| crystal | space group | system | functional | remark | result |
|---|---|---|---|---|---|
| Y6BS5 | C2/m | (100) surface, 9.4 Å film | SevenNet-l3i5 (machine-learned potential) | - | specific surface energy 1.1 J m⁻² |
| vanadium hafnium niobium carbide (VHf$_3$NbC$_5$) | - | (010)-oriented film, around 9 Å in thickness, indices relative to the ordered structure's axes, outermost Nb exchanged for Ta | DFT-HSE06 | - | work function φ 3.7 eV |
| titanium tungsten molybdenum boride (Ti$_3$WMo$_2$B$_4$) | Amm2, No. 38 | neutral interstitial nitrogen, 30 atoms per supercell, pure elements as reference | DFT-HSE06 | doubtful: it includes the strain energy of another functional's geometry | defect formation enthalpy ΔH$_f$ -0.2 eV |
| CaMg2MnSe4 | Fmmm | neutral Ca vacancy, 32-atom cell | MS0 | - | net magnetic moment of the simulation cell (spin only) 0.000 μ_B; maximum site-projected spin moment 4.384 μ_B |